Calculated properties

Calculations on W2TaHg3S6 [P-62m] with r2SCAN+rVV10 yield a formation energy of -0.76 eV per atom.
With DFT (r2SCAN), we obtain for Cd2Te3O8 [C2/c] a formation energy of -1.21 eV per atom.